PBEsol ΔSCF on r2SCAN+rVV10 geometries gives a surface Hf atom (bonded to 4 O and 3 H, and to B of the adsorbate; 0.8 Å below the adsorbate-free surface's top heavy atom) beside reacted B2H6 (split into BH2 (on Hf and O) and BH4 (on Hf)) on clean monoclinic HfO₂(001) surface (at a coverage of 0.95/nm²) (remark: its lab check passed, but had no case like this; the surface is metastable, as it has a lower form; its calibration, in a metal, may not carry over; other products may be lower; less sure for a transition metal in a compound) a Hf 4f7/2 BE (vs. E_vac of the adsorbate-free surface, one-point calibration to experiment) of 21.62 eV.